When a neutral Si atom on Ga's site in adsorbate-free GaAs(001) with the c(4×4)α structure (1.28 nm² cell) is calculated with RPBE//r2SCAN+rVV10 (remark: r2SCAN+rVV10 missed its lab check; the reference has a trapped carrier, so it depends on that one's depth), the segregation energy from the ninth to the top atomic layer, negative if favourable is -0.25 eV, the segregation energy from the ninth atomic layer to the third atomic layer (negative if favourable) is -0.65 eV, the segregation energy from the ninth atomic layer to the fifth atomic layer (negative if favourable) is -0.29 eV and the segregation energy from the ninth atomic layer to the seventh atomic layer (negative if favourable) is -0.15 eV. We ran HSE06-D3(BJ)//r2SCAN+rVV10 on a neutral In atom on Ge's site in chlorine-covered germanium (001) 2×1 surface (1.28 nm² cell) (remark: r2SCAN+rVV10 missed its lab check) and found that its segregation energy from the ninth to the top atomic layer, negative if favourable is -0.53 eV, its E_seg(9→2), negative = favourable is -0.06 eV, its segregation energy from the ninth to the third atomic layer (between the dimer rows), negative if favourable is -0.32 eV, its energy of the atom in the third layer under a dimer row relative to the ninth layer is 0.21 eV, its ΔE_seg (L9 → L4, trough site between dimer rows), <0 favourable is -0.18 eV and its energy of the atom in the fourth layer under a dimer row relative to the ninth layer is 0.19 eV. When a neutral As atom on Si's site in chlorine-covered silicon (001) 2×1 surface (2.36 nm² cell) is calculated with rev-vdW-DF2//r2SCAN+rVV10 (remark: r2SCAN+rVV10 missed its lab check), the segregation energy from the ninth to the top atomic layer, negative if favourable is 0.71 eV, the E_seg(9→2), negative = favourable is -0.06 eV, the segregation energy from the ninth to the third atomic layer (between the dimer rows), negative if favourable is 0.09 eV, the energy of the atom in the third layer under a dimer row relative to the ninth layer is -0.04 eV, the ΔE_seg (L9 → L4, trough site between dimer rows), <0 favourable is 0.03 eV and the energy of the atom in the fourth layer under a dimer row relative to the ninth layer is -0.03 eV. We ran r2SCAN+rVV10 on a neutral Ge atom on Si's site in hydrogen-covered silicon (001) 2×1 surface (2.36 nm² cell) (remark: this method missed its lab check) and found that its segregation energy from the ninth to the top atomic layer, negative if favourable is 0.09 eV, its E_seg(9→2), negative = favourable is -0.02 eV, its segregation energy from the ninth to the third atomic layer (between the dimer rows), negative if favourable is -0.03 eV, its energy of the atom in the third layer under a dimer row relative to the ninth layer is 0.02 eV, its ΔE_seg (L9 → L4, trough site between dimer rows), <0 favourable is -0.04 eV and its energy of the atom in the fourth layer under a dimer row relative to the ninth layer is 0.03 eV. When a neutral C atom on Si's site in bare Si(001)-2×1 surface (2.36 nm² cell) is calculated with r2SCAN+rVV10 (remark: this method missed its lab check), the segregation energy from the ninth to the top atomic layer, negative if favourable is -0.85 eV, the E_seg(9→2), negative = favourable is -0.19 eV, the segregation energy from the ninth to the third atomic layer (between the dimer rows), negative if favourable is 0.44 eV, the energy of the atom in the third layer under a dimer row relative to the ninth layer is -0.70 eV, the ΔE_seg (L9 → L4, trough site between dimer rows), <0 favourable is 0.32 eV and the energy of the atom in the fourth layer under a dimer row relative to the ninth layer is -0.66 eV. We ran rev-vdW-DF2//r2SCAN+rVV10 on a neutral B atom on Ge's site in bare Ge(001)-2×1 surface (1.28 nm² cell) (remark: r2SCAN+rVV10 missed its lab check) and found that its segregation energy from the ninth to the top atomic layer, negative if favourable is 0.45 eV, its segregation energy from the ninth to the third atomic layer (between the dimer rows), negative if favourable is 0.26 eV, its energy of the atom in the third layer under a dimer row relative to the ninth layer is 0.05 eV, its ΔE_seg (L9 → L4, trough site between dimer rows), <0 favourable is 0.18 eV, its energy of the atom in the fourth layer under a dimer row relative to the ninth layer is -0.16 eV and its E_seg(9→6), negative = favourable is -0.01 eV. When a neutral P atom on Si's site in Cl-covered Si(001)-2×1 (2.36 nm² cell) is calculated with HSE06-D3(BJ)//r2SCAN+rVV10 (remark: r2SCAN+rVV10 missed its lab check; its electronic state is in doubt), the segregation energy from the ninth to the top atomic layer, negative if favourable is 0.67 eV, the E_seg(9→2), negative = favourable is -0.18 eV, the segregation energy from the ninth to the third atomic layer (between the dimer rows), negative if favourable is 0.22 eV, the energy of the atom in the third layer under a dimer row relative to the ninth layer is -0.27 eV, the ΔE_seg (L9 → L4, trough site between dimer rows), <0 favourable is 0.14 eV and the energy of the atom in the fourth layer under a dimer row relative to the ninth layer is -0.13 eV. When a neutral Sn atom on Si's site in H-covered Si(001)-2×1, strained by +3.0% in its plane (2.51 nm² cell) is calculated with RPBE//r2SCAN+rVV10 (remark: r2SCAN+rVV10 missed its lab check), the segregation energy from the ninth to the top atomic layer, negative if favourable is -0.06 eV, the E_seg(9→2), negative = favourable is -0.19 eV, the segregation energy from the ninth to the third atomic layer (between the dimer rows), negative if favourable is -0.32 eV, the energy of the atom in the third layer under a dimer row relative to the ninth layer is 0.14 eV, the ΔE_seg (L9 → L4, trough site between dimer rows), <0 favourable is -0.21 eV and the energy of the atom in the fourth layer under a dimer row relative to the ninth layer is 0.17 eV.